With HSE06+D3, we obtain for Bi4Te in P-3m1 an average volume per atom of 32.8 Å^3/atom.